{"compound": "HfO2", "space_group": "Pca21", "system": "vacancy of Hf, charge -3, spin 1/2, about C1 symmetry, nucleus: Hf with 7 O at 2.00 to 2.27 Å, 2.12 Å from the atom with the most spin", "method": "r²SCAN on HSE06 geometries", "remark": "this charge is never the stable one; the electron may be partly the host's own; the isotropic part lacks core polarization", "isotropic hyperfine coupling constant of ¹⁷⁷Hf [MHz]": -21.6, "b(¹⁷⁷Hf) in A∥ = a + 2b [MHz]": -0.66}
{"compound": "HZO (HfZrO4)", "space_group": "Pc", "system": "substitutional C impurity at the O site paired with a vacancy on the O sublattice (C(O)–V(O)), polar orthorhombic phase, Hf and Zr in alternate (001) planes, charge +1, spin 1/2, on the O site with 2 Hf and 2 Zr at a mean 2.19 Å and the O site with 2 Hf and 2 Zr at a mean 2.19 Å, about C1 symmetry, nucleus: Hf with 7 O at 2.03 to 2.26 Å, 4.45 Å from the atom with the most spin", "method": "r²SCAN on HSE06 geometries", "remark": "this charge is never the stable one; the isotropic part lacks core polarization", "isotropic hyperfine coupling constant of ¹⁷⁷Hf [MHz]": 17.8, "b(¹⁷⁷Hf) in A∥ = a + 2b [MHz]": 1.39}
{"compound": "zircon-type hafnium silicate", "system": "vacancy on the Si sublattice (V(Si)), charge -1, spin 1/2, about C1 symmetry, nucleus: Hf with 8 O at 1.95 to 2.36 Å, 4.26 Å from the atom with the most spin", "method": "PBEsol on HSE06 geometries", "remark": "the isotropic part lacks core polarization", "isotropic hyperfine coupling constant of ¹⁷⁷Hf [MHz]": 9.62, "b(¹⁷⁷Hf) in A∥ = a + 2b [MHz]": 0.93}